Calculated properties

Within r²SCAN+rVV10, Mo2SBr2 (Cmcm, #63) is found to have a bulk interlayer spacing of 8.70 Å and a d_min (interlayer, atom to atom) of 3.69 Å.